According to HSE06 ΔSCF on r2SCAN geometries, a random atom in amorphous Ga-Zn oxide (Ga:Zn = 1:5) (defect-free) (remark: not checked against measurements; a learned potential made the glass) has an Eb(O 1s, highest of 16 sites) − Eb(O 1s, defect-free film mean) of 0.71 eV, an O 1s binding energy shift scatter (1σ, 16 sites) of 0.32 eV, an O 1s XPS binding energy shift from the oxygen average of the defect-free film, mean of the 8 sites coordinated to 1 Ga and 3 Zn of 0.13 eV, a ΔEB(O 1s) relative to the O average in the defect-free film (mean of the 4 sites coordinated to 4 Zn) of 0.07 eV, a site-averaged Zn 2p CLS (4 sites, site BE minus mean Zn BE in the defect-free film) of 0.29 eV and a Zn 2p BE shift vs. the defect-free film's Zn mean (lowest of 4 sites) of -0.11 eV.
At the LAK on r2SCAN geometries level, an O atom (bonded to 3 Ga; 1.45 Å from the defect) at an O vacancy (charge +2; the missing O was bonded to 1 In and 2 Ga; nearest metals Ga at 1.7 Å, Ga at 1.8 Å, In at 2.1 Å, Ga at 3.0 Å and Ga at 3.2 Å) in amorphous indium gallium oxide with an atomic In:Ga ratio of 1:1 (remark: such values missed their lab check; a learned potential made the glass) shows a ¹⁷O QCC (C_Q) of 4.14 MHz.
At the r2SCAN ΔSCF on r2SCAN+rVV10 geometries level, a surface Ru atom (bonded to H and 9 Ru, and to S of the adsorbate; 0.1 Å above the adsorbate-free surface's top heavy atom) beside reacted PhSH (split into C6H5S (on Ru) and H (on Ru)) on pristine ruthenium (0001) substrate (adsorption density 0.99 nm⁻²) (remark: its lab check passed, but had no case like this; other products may be lower) shows an EB(Ru 3d5/2) (EF = 0, calibrated to one experimental line) of 279.77 eV, a Ru 3d5/2 CLS relative to the substrate component of -0.22 eV, an initial-state contribution to the Ru 3d5/2 core-level shift relative to the substrate peak of -0.19 eV and a final-state contribution to the Ru 3d5/2 core-level shift relative to the substrate peak of -0.03 eV.
At the ωB97M(2)//PBE0-D3(BJ) level, the gas-phase reaction ZrCp2(NEtMe)2 → ZrCp2(NEtMe) + NEtMe (remark: not checked against measurements) shows a bond dissociation energy at 298 K (as an enthalpy) of 297.8 kJ/mol.
At the DFT-r2SCAN level, an In atom (bonded to 5 O; to 6 O without the defect; 2.35 Å from the defect) at an O vacancy holding one H (charge +1; as H on metal; the missing O was bonded to 2 In and 2 Zn; nearest metals In at 2.1 Å, In at 2.3 Å, Zn at 2.5 Å, Zn at 3.1 Å and In at 3.7 Å) in amorphous In-Ga-Zn oxide (In:Ga:Zn = 2:1:2) (remark: such values missed their lab check, which had only other elements; a learned potential made the glass) shows a ¹¹⁵In NQCC (C_Q) of -152 MHz and an asymmetry parameter η of the electric field gradient tensor of 0.38.
According to LAK, B19 Mg₀.₅Cd₀.₅ (r²SCAN geometry, b < a < c setting) has a mean Fermi velocity vF of 12.3 ×10⁵ m/s.
At the r2SCAN+rVV10 level, polar orthorhombic (Pca21) HfO2 ((101) film at +1% biaxial strain) shows a cell volume divided by the number of cation sites of 33.48 Å³, an average anion off-centring along the polar direction, relative to the fluorite sites of 0.278 Å and a mean in-plane stress (tensile positive) of 3.9 GPa.
According to ωB97X-D3(BJ), gaseous CoCl2(OH2)⁺ (quintet, cation of: aquadichlorocobalt) has a zero point energy (ZPE) of 0.749 eV, a lowest vibrational frequency in the harmonic approximation of 52 cm^-1 and a highest harmonic frequency of 3849 cm^-1.
At the transition-state theory on optB88-vdW//r2SCAN+rVV10 level, the reaction [C7H5O2]* + MoO2Cl2 → Cl* + [C7H5O2]MoO2Cl at a full inhibitor layer of benzoic acid (bound by PhCOOH + NH2* → C7H5O2* + NH3; 4.3 per nm²) on amorphous Si₃N₄, surface groups: 4.3 NH₂/nm² + 4.3 NH/nm² (in-plane cell area 1.16 nm², pressure of the gas 10 Pa) (remark: not checked against measurements; a higher saddle may lie on the way; its edge-sharing tetrahedra may be unusually reactive; one patch of a glass that a learned potential made; the slab has a lower form; with estimated vibrations) shows a log10 of the surface reaction rate constant relative to the adsorbed state, k in s⁻¹, T = 400 °C of -8.3.
According to harmonic transition-state theory on optB88-vdW//rev-vdW-DF2, the reaction Rh(C2H4)2(Cp)* + O* → Rh(C2H4)2* + cyclo[CH(O)CHCHCHCH]* on Rh(211) (remark: the same calculation in rev-vdW-DF2 missed its lab check on barriers; a pose with a barely broken bond is lower; the barrier may be far too high, as the path may not begin at the reactant's lowest pose; only an estimate, as no saddle converged) has a log10 kb (s⁻¹ per site, unit coverages) at 300 °C of 0.4.
According to r2SCAN with semicore states, a Ga atom (bonded to 4 O at 1.82 to 1.88 Å) (the higher in coupling of 2 such) in amorphous oxide with a metal composition of In:Ga:Zn = 2:3:1 (defect-free, melt-quenched sample 1) (remark: such values missed their lab check; a learned potential made the glass; the sign means little, as η is near 1) has a NQCC C_Q for Ga-71 of 16.3 MHz.
At the DFT-PBEsol level, t-phase HfO₂ (P42/nmc) with 6.25% Gd (cation-site basis) and 1.56% compensating O vacancies (O-site basis) (lattice-matched to the polar phase's (001) plane under -2% biaxial strain, own minimum-energy orientation, cation disorder from a single Hf₃₀Gd₂O₆₃ SQS) (remark: not checked against measurements) shows a shortest cell edge in the pseudocubic setting of 4.935 Å, an intermediate axis length of the pseudocubic unit cell of 5.120 Å and a largest pseudocubic lattice parameter of 5.142 Å.
According to DFT-HSE06, a V-for-W substitution in 4% biaxially tensile-strained freestanding monolayer 2H-WS₂ (remark: depends on the cell's size; the carrier is lower when delocalised; such values missed their lab check) has a (+/0) thermodynamic transition level above the valence band edge of -0.39 eV, a (+/0) thermodynamic transition level below the conduction band edge of 1.77 eV and a CTL (+1/0) w.r.t. vacuum of -6.27 eV.
According to LAK on r2SCAN geometries, an O atom (bonded to 3 In and 1 Zn; 2.71 Å from the defect) at interstitial H (charge -1; as H on metal; nearest metals Zn at 1.7 Å, In at 1.7 Å, Zn at 2.5 Å, In at 3.1 Å and In at 3.3 Å) in amorphous oxide with a metal composition of In:Ga:Zn = 5:1:3 (remark: such values missed their lab check; a learned potential made the glass; usually not the lowest form at this charge) has a ¹⁷O QCC (C_Q) of 2.19 MHz.
According to PBEsol ΔSCF on r2SCAN+rVV10 geometries, a C atom (in C6H19N2Si, which has no bond to the surface; bonded to 3 H and N; C-N 1.49 Å; one of 3 alike) of reacted SiMe2(NMe2)2 (turned into C6H19N2Si (with H from the slab, with no bond to the surface)) on hydroxylated anatase TiO2(001), with 4.7 terminal OH per nm² (coverage 0.78 per nm²) (remark: not checked against measurements; the real surface's full reconstruction is left out; other products may be lower) has a C 1s photoemission peak shift on the binding-energy scale, taking C coordinated to 3 H and one N in vapor-phase SiMe2(NMe2)2 as zero of 0.89 eV.
At the RPBE on r2SCAN geometries level, slip by 1/2[1-10] on (110) in cubic CTi (Fm3̄m, cubic) (in-plane biaxial strain of +2% (positive = tensile)) (remark: not checked against measurements) shows a γus (normal relaxation only) of 1985 mJ/m².
At the r2SCAN+rVV10 level, the reaction Si-H* + GaMe3 → Si-GaMe2* + CH4 (ligand exchange on a hydrogen-ended surface) on H-terminated Si(100)-(2×1) with one H per dimer atom (1.18 nm² surface cell) (remark: not checked against measurements) shows an energy of adsorption before reaction, with negative values for bound states of -0.44 eV, a net reaction energy including product desorption, from separated reactants to separated products of -0.93 eV, an energy of the adsorbed products relative to the separated reactants, before desorption of -1.10 eV and a desorption energy of the volatile product of 0.17 eV.
At the r2SCAN+rVV10 level, a short-circuited SrMoO₃/BaTiO₃/SrMoO₃ (001) capacitor with a tetragonal P4mm film and MoO₂-terminated electrodes (17 cation planes thick, ending in BaO, cubic perovskite SrMoO3 strained to fit the film, abrupt single-domain model, at the interface that the polarization points toward) (remark: not checked against measurements) shows a 2D density of Ba(film)···Mo(electrode) close contacts of 25.4 per nm², a minimum distance between Ba in the film and Mo in the electrode of 3.48 Å, an interatomic distance averaged over Ba(film)···Mo(electrode) contacts of 3.48 Å, a 2D density of Ba(film)···Sr(electrode) close contacts of 6.4 per nm², a minimum distance between Ba in the film and Sr in the electrode of 4.05 Å and an interatomic distance averaged over Ba(film)···Sr(electrode) contacts of 4.05 Å.
According to HSE06 on r2SCAN geometries, an O atom (bonded to 1 In and 3 Zn at 1.96 to 2.19 Å) in amorphous In-Ga-Zn oxide (In:Ga:Zn = 1:1:4) (defect-free, quenched sample 3) (remark: such values missed their lab check; a learned potential made the glass) has a ¹⁷O QCC (C_Q) of -3.03 MHz.
At the LAK on r2SCAN geometries level, an O atom (bonded to 3 In and 1 Ga; 3.51 Å from the defect) at interstitial H (charge -1; as a hydroxyl; nearest metals Ga at 2.5 Å, Ga at 2.6 Å, In at 2.8 Å, Ga at 3.1 Å and Ga at 3.1 Å) in amorphous oxide with a metal composition of In:Ga:Zn = 2:1:1 (remark: such values missed their lab check; a learned potential made the glass; it may ionize in a larger cell; metals trap two of the electrons, and in HSE06 such forms are almost never as stable as charge +1; includes a lasting rearrangement of the glass) shows a ¹⁷O QCC (C_Q) of 2.99 MHz.
At the r2SCAN on r2SCAN+rVV10 geometries level, aluminum substituted for hafnium at the head-to-tail 90° domain wall on the (011) plane of HfO₂ (space group Pca2_1) (b↔c twin, twin operation (a,c,b), charge state -1, defect at (0, 0, 0) in the nonpolar parent cell, wall area 74 Å² per defect, O atoms remain in their cation tetrahedra during wall motion) (remark: not checked against measurements) shows a domain-wall propagation barrier in the absence of the defect, at equal wall area of 0.064 eV.
At the B3LYP-D4/C-PCM with no outer waters level, the aqueous [Ca(H₂O)₉]²⁺ ion (tricapped trigonal prismatic, singlet) shows a bond distance d(O–H) for the H with the most positive atomic charge of 0.970 Å, an E_ZPE of 558.8 kJ/mol and a coordination number of calcium of 9.
According to r2SCAN ΔSCF on r2SCAN+rVV10 geometries, a surface Zr atom (bonded to 6 O, and to Cl of the adsorbate; 1.3 Å below the adsorbate-free surface's top heavy atom) beside the adsorbed product of the step MoO2Cl2 → MoO2Cl* + Cl* on bare (1̄11) surface of monoclinic ZrO₂ (adsorption density 0.75 nm⁻²) (remark: its lab check passed, but had no case like this; the product may have lower forms; less sure for a transition metal in a compound) has a Zr 3d5/2 CLS relative to the substrate component of 0.05 eV, an initial-state contribution to the Zr 3d5/2 core-level shift relative to the substrate peak of 0.03 eV and a final-state contribution to the Zr 3d5/2 core-level shift relative to the substrate peak of 0.02 eV.
At the rev-vdW-DF2//r2SCAN+rVV10 level, the reaction AsH3 → AsH2* + H* on amorphous Al2O3 with 7.2 OH per nm² (1.11 nm² cell) (remark: r2SCAN+rVV10 missed its lab check on barriers; one patch of a glass that a learned potential made; the slab has a lower form) shows an activation barrier from the adsorbed state of 1.88 eV and a ΔETS (vs. separated reactants) of 1.53 eV.
According to PW6B95-D3(BJ)//ωB97X-D3(BJ), the ligand redistribution PtCl₂(CO)₂(g) + AlI₃(g) → PtClI(CO)₂(g) + AlClI₂(g) (remark: not checked against measurements; the saddle lies below the separated products) has an enthalpy of activation at 298 K (singlet pathway, from separated reactants) of -69.8 kJ/mol.
At the RPBE on r2SCAN geometries level, a Ni-for-Ta substitution in hexagonal NTa (P6̄m2, hexagonal) (chemical potentials bounded by the elemental phases or spontaneous vacancy formation, competing compounds not considered) (remark: not checked against measurements) shows a heat of solution of bulk nickel at the Ta-rich limit of 3.16 eV and a heat of solution of bulk nickel at the N-rich limit of 1.27 eV.
At the DFT-r2SCAN level, interstitial Ni in alpha-AlF3 (R-3c) (remark: a lower state may be missing) shows a local magnetic moment on the Ni atom in charge state +1, within its PAW sphere of 0.96 μ_B and a local magnetic moment on the Ni atom in charge state -1, within its PAW sphere of 0.81 μ_B.
At the r2SCAN-D4/SMD//B3LYP-D4 with no outer waters level, the aqueous conversion of [Co(H3SiO4)(H2O)5]⁺ (octahedral, quartet, ligand bound by 1 O, protonated at O ×3) to [Co(H3SiO4)(H2O)4]⁺ (trigonal bipyramidal, quartet, ligand bound by 1 O, protonated at O ×3) (balanced by liquid water; ligand, in any protonation state: silicate) (remark: not checked against measurements) shows a standard Gibbs energy change at 25 °C of 18.2 kJ/mol.
According to rev-vdW-DF2, TiCpCl adsorbed on Si-terminated TiSi(210) (axes b < c < a) has a shortest interfacial Ti–Si bond, adsorbate Ti to surface Si of 2.46 Å, a minimum Ti(ads)-Ti(surf) bond distance of 2.98 Å, a shortest interfacial C–Ti bond, adsorbate C to surface Ti of 2.63 Å, a shortest interfacial Cl–Ti bond, adsorbate Cl to surface Ti of 2.45 Å, a longest intra-adsorbate Ti-C bond length of 2.38 Å and a d_max(C-C) within the adsorbate of 1.43 Å.
At the DFT-r2SCAN level, H interstitial in an amorphous In-Zn mixed oxide (In:Zn = 5:1 by moles of metal) (+1 charge state, OH with O bonded to In×3 (2.26/2.26/2.30 Å), d(H···O) = 1.59 Å to the next O) (remark: a learned potential made the glass; this method's wavenumbers just missed their lab check) shows a harmonic vibrational frequency of the O-H stretch of 2657 cm^-1, a length of the O–H bond of 1.020 Å and a Bader charge of H of 0.61 e.
At the optB88-vdW//r2SCAN+rVV10 level, the reaction Hf(NMe2)4 → C8H23HfN4* + H* (by C-H scission; Hf(NMe2)4 = tetrakis(dimethylamido)hafnium) at a full inhibitor layer of methanethiol (bound by MeSH → CH3S* + ½ H2; 8.1 per nm²), less one molecule per cell, on clean (110) surface of tungsten (1.48 nm² supercell) (remark: not checked against measurements; an unconfirmed saddle; the reference layer relaxed to a lower form) shows a ΔETS (vs. separated reactants) of 1.92 eV, an activation barrier from the adsorbed state of 2.90 eV and an ETS(inhibited) − ETS(uninhibited), each at its best site of 4.85 eV.
According to scalar-relativistic r2SCAN, an isolated pair of neutral Cr and Zr atoms (lowest electronic state found) has an E(HOMO) at a distance of 0.25 Å of -5.15 eV, an E(HOMO) at a distance of 0.3 Å of -5.49 eV, an E(HOMO) at a distance of 0.35 Å of -5.42 eV, an E(HOMO) at a distance of 0.4 Å of -4.39 eV, an E(HOMO) at a distance of 0.45 Å of -5.02 eV and an E(HOMO) at a distance of 0.5 Å of -3.90 eV.